First-principles data

compound; symmetry; case; functional; remark; result
Zr5In; P-62m; Cd substituting for In, 1 in 6; MS-B86bl; -; density of states within about 0.4 eV of the Fermi level 0.990 states/eV per atom
hexagonal CrPdP; #189; -; HSE06; -; "density of states within about 0.2 eV of the Fermi level 0.135 states/eV per atom; spin polarisation near the Fermi level -12.36 %; largest spin moment on one atom 3.478 μB"
tetragonal La₃PdIn₁₁; #123; neutral V(In) (site 3 of 4), 30-atom host supercell; r2SCAN; -; density of states within about 0.4 eV of the Fermi level 0.432 states/eV per atom
Li2CuO2; C2/m; Se substituting for O, 1 in 12; r2SCAN; -; "calculated widest gap near the Fermi level 1.110 eV; calculated gap between filled and empty levels 0.184 eV"
monoclinic Y₂Au₂Zn₃; #12; -; PET-MAD-S 1.6 (machine-learned potential); -; bulk modulus 88 GPa
tetragonal YInV₂O₈(100) surface; #119; t_film = 3.5 Å; PBEsol; -; surface energy 0.63 J/m2
hexagonal Mg₁₄CuAl; #187; neutral Al(Mg) (next to 1 Al, 1 Cu and 10 Mg), 48-atom supercell, referenced to the pure elements; SG4; doubtful: it includes the strain energy of another functional's geometry; formation energy 0.12 eV
YHfNi; P4/nmm; neutral Y interstitial, 24-atom cell; HSE06; -; density of states within about 0.4 eV of the Fermi level 0.541 states/eV per atom
orthorhombic YRh₂B₂C; #69; -; PBEsol; -; "density of states within about 0.4 eV of the Fermi level 0.364 states/eV per atom; shear modulus (Hill average) 52.59 GPa; Young's modulus (Hill average) 146.1 GPa; Poisson's ratio (Hill average) 0.389; longitudinal speed of sound in a polycrystal 6.189 km/s; transverse speed of sound in a polycrystal 2.640 km/s"
tetragonal BaCo₂N₂; #140; B(N), sublattice concentration 1/12; r2SCAN; -; density of states within about 0.4 eV of the Fermi level 0.368 states/eV per atom
Bi₂Se₂Te; -; P(Se) (6-fold site) in a sheet, sublattice concentration 1/14; PBEsol; doubtful; work function 5.36 eV
monoclinic FeCr₂Se₄(110) surface; #12; t_film = 6.8 Å; PBEsol; -; "mean distance to the nearest neighbour 2.358 Å; distance between the film's outermost nuclei 5.742 Å; shortest distance between two atoms 2.303 Å"
Cr2CuAgSbS6; C2; -; HLE17; -; largest spin moment on one atom 3.276 μB
scheelite-type YVO4; I41/a; Se substituting for O, 1 in 16; HSE06; -; "lattice constant a 5.123 Å; lattice constant c 11.48 Å; mean distance from the doped site to its nearest neighbour 2.278 Å; change in volume per atom 6.720 %"
monoclinic MnNiS₄; #12; -; PBEsol+SOC; -; "density of states within about 0.2 eV of the Fermi level 0.421 states/eV per atom; largest spin moment on one atom 2.676 μB; largest orbital moment on one atom, in size 0.003 μB"
triclinic HgZn₅Se₆; #1; neutral Hg(Zn) (site 1 of 5), 24-atom host supercell; RS-DDH+SOC; -; "calculated widest gap near the Fermi level 1.384 eV; calculated gap between filled and empty levels 1.384 eV"
monoclinic Fr₄HgAsP; #11; -; r2SCAN; -; volume 48.8 Å³/atom
monoclinic Ca₂W₂N₅(001) surface; #12; t_film = 11.4 Å; rMS-RPBEl; doubtful: it includes the strain energy of another functional's geometry; surface energy 0.62 J/m2
monoclinic Sr₂HfSnO₆; #14; neutral V(O) (site 2 of 3), 40-atom supercell, referenced to the pure elements; PBEsol; -; formation energy 4.76 eV
cubic CsKLiAlH₆; #216; -; r2SCAN; -; "hole mass (harmonic mean over directions) 0.741 m_e; shear modulus (Hill average) 15.74 GPa; Young's modulus (Hill average) 40.06 GPa; highest zone-centre vibration of the computed cell 1420 cm⁻¹; Poisson's ratio (Hill average) 0.273; longitudinal speed of sound in a polycrystal 4.401 km/s"
rhombohedral BaSrIrGa(112̄0) surface; #160; t_film = 8.7 Å; PBEsol; -; density of states within about 0.2 eV of the Fermi level 0.724 states/eV per atom
NbCo2Ni; R-3m; -; r2SCAN; -; magnetic moment 0.24 μB/atom
Mg3YZn3; P63/m; (0001) surface, 6.8 Å film; r2SCAN; -; surface energy 1.03 J/m2
monoclinic PbHf₃O₇; #11; -; r2SCAN; -; hole mass (harmonic mean over directions) 2.165 m_e
monoclinic BaSr₅S₃I₆; #8; -; HSE06+D3; -; calculated band gap 3.93 eV
orthorhombic Sc₄BiSe₃; #47; neutral V(Se) (site 1 of 2), 32-atom host supercell; LDA; -; density of states within about 0.4 eV of the Fermi level 0.633 states/eV per atom
Pd5Al3; Pbam; Cd substituting for Pd (next to 6 Al and 7 Pd), 5% Cd; HISS; -; density of states within about 0.4 eV of the Fermi level 0.265 states/eV per atom
Ti5Ru4Al; P4/mmm; -; PET-MAD-S 1.6 (machine-learned potential); -; "shear modulus (Hill average) 81.47 GPa; Young's modulus (Hill average) 207.4 GPa; elastic constant C11 293.0 GPa; elastic constant C12 81.12 GPa; elastic constant C13 93.20 GPa; elastic constant C33 249.7 GPa"
rhombohedral Zn₃Al₂O₆; #160; neutral V(Zn) (site 2 of 3), 44-atom supercell, referenced to the pure elements; PBEsol; -; formation energy 5.44 eV
hexagonal Ti₃Ni₃Ge₂Si(101̄0) surface; #189; t_film = 21.3 Å; HSE06; doubtful: it includes the strain energy of another functional's geometry; surface energy 2.41 J/m2
Hf2Ta4C5; C2/m; B substituting for C (next to 6 Hf), 1 in 15; PBEsol; -; density of states within about 0.4 eV of the Fermi level 0.363 states/eV per atom
LuTaO4; C2/m; (001) surface, 13.4 Å film; MACE-MPA-0 (machine-learned potential); -; surface energy 1.17 J/m2